Computed values

| Formula | Symmetry | Method | Lowest optical phonon at the zone centre (negative if imaginary) [cm⁻¹] |
|---|---|---|---|
| WTaTiC3 | P-6 | r²SCAN | 73.75 |